First-principles data

Compound; Symmetry; Theory; Bulk modulus B [GPa]
Cs2 Ir1 Na1 O6; Fm-3m; DFT-PBEsol; 43
In1 Mg1 Rh1 Zr1; F-43m; DFT (LDA); 127